{"formula": "niobium nitride Nb4N3", "sg": "I4/mmm", "case": "Pd hopping between interstitial positions", "xc": "r2SCAN", "remark": "not checked against measurements", "E_m in the (001) plane [eV]": 3.16, "upper bound on the migration barrier for three-dimensional diffusion [eV]": 4.05, "highest saddle-point energy along the Pd diffusion path relative to bulk Pd [eV]": 7.21}
{"formula": "NiSi2", "sg": "Fm-3m", "case": "W migration by the vacancy mechanism, on Ni's site, paired with a vacancy of Ni", "xc": "PBEsol on r²SCAN geometries", "remark": "not checked against measurements; activation energies built on it missed their lab check", "3D migration barrier [eV]": 3.35, "highest transition-state energy among the impurity hops, referenced to the ground-state impurity–vacancy complex [eV]": 3.35}
{"formula": "diffusion of the pair of substitutional Cl and a vacancy on Si sites along the (112)[1-10] symmetric tilt grain boundary in C11b WSi2", "xc": "PBEsol", "remark": "not checked against measurements", "[1-10] migration barrier [eV]": 1.90, "[11-1] migration barrier [eV]": 2.64, "excess migration barrier over bulk for the easiest direction [eV]": 0.54, "migration barrier in the easiest direction minus the bulk's, plus the segregation energy [eV]": -1.81}
{"formula": "TiSi", "sg": "Pnma", "case": "Ti migration by the vacancy mechanism, self-diffusion, axes b < c < a", "xc": "RPBE on r²SCAN geometries", "remark": "not checked against measurements; activation energies built on it missed their lab check", "3D migration barrier [eV]": 3.30}
{"formula": "nickel silicide Ni2Si", "sg": "Pnma", "case": "Ga diffusing by the vacancy mechanism, on Ni's site, paired with a vacancy of Ni, axes b < a < c", "xc": "RPBE on r²SCAN geometries", "remark": "not checked against measurements; activation energies built on it missed their lab check", "migration barrier E_m (∥ [010]) [eV]": 1.02, "upper bound on the migration barrier for three-dimensional diffusion [eV]": 1.25, "highest transition-state energy among the impurity hops, referenced to the ground-state impurity–vacancy complex [eV]": 0.96}
{"formula": "hafnium carbide HfC", "sg": "Fm-3m", "case": "Sb diffusing by the vacancy mechanism, on C's site, paired with a vacancy of C", "xc": "PBEsol on r²SCAN geometries", "remark": "not checked against measurements; activation energies built on it missed their lab check", "3D migration barrier [eV]": 3.84, "highest transition-state energy among the impurity hops, referenced to the ground-state impurity–vacancy complex [eV]": 3.31}
{"formula": "Ti-Al compound TiAl3", "sg": "I4/mmm", "case": "Os diffusing by the vacancy mechanism, starting from Os on Al's site and a vacancy of Al, whose lowest pair has Os moved to Ti's site", "xc": "PBEsol on r²SCAN geometries", "remark": "not checked against measurements; activation energies built on it missed their lab check", "E_m in the (001) plane [eV]": 1.49, "upper bound on the migration barrier for three-dimensional diffusion [eV]": 1.91, "highest transition-state energy among the impurity hops, referenced to the ground-state impurity–vacancy complex [eV]": 1.49}
{"formula": "W2N", "sg": "I41/amd", "case": "Cr migration by the interstitial mechanism", "xc": "r2SCAN", "remark": "not checked against measurements; the host's order may not be its lowest; the ideal crystal is unstable in this method", "3D migration barrier [eV]": 1.17, "highest saddle-point energy along the Cr diffusion path relative to bulk Cr [eV]": 6.65}
{"formula": "tantalum nitride Ta2N", "sg": "P-31m", "case": "W hopping between interstitial positions", "xc": "r2SCAN", "remark": "not checked against measurements", "E_m in the (001) plane [eV]": 2.14, "3D migration barrier [eV]": 2.35}
{"formula": "Ru-Al compound Ru2Al3", "sg": "I4/mmm", "case": "Si diffusing by the vacancy mechanism, starting from Si on Ru's site and a vacancy of Ru, whose lowest pair has Si moved to Al's site", "xc": "optB86b-vdW on r²SCAN geometries", "remark": "not checked against measurements; an upper bound; activation energies built on it missed their lab check", "E_m in the (001) plane [eV]": 3.11, "highest transition-state energy among the impurity hops, referenced to the ground-state impurity–vacancy complex [eV]": 2.72}
{"formula": "titanium silicide TiSi2", "sg": "Cmcm", "case": "Co hopping between interstitial positions, axes a < c < b", "xc": "PBEsol on r²SCAN geometries", "remark": "not checked against measurements", "migration barrier E_m (∥ [100]) [eV]": 3.70, "upper-bound migration barrier for diffusion in the (010) plane [eV]": 3.94, "upper bound on the migration barrier for three-dimensional diffusion [eV]": 3.94, "highest saddle-point energy along the Co diffusion path relative to bulk Co [eV]": 3.33}
{"formula": "NbN", "sg": "P-6m2", "case": "Be migration by the vacancy mechanism, on N's site, paired with a vacancy of N", "xc": "optB86b-vdW on r²SCAN geometries", "remark": "not checked against measurements; activation energies built on it missed their lab check", "E_m in the (001) plane [eV]": 3.05, "upper bound on the migration barrier for three-dimensional diffusion [eV]": 5.63, "highest transition-state energy among the impurity hops, referenced to the ground-state impurity–vacancy complex [eV]": 0.66}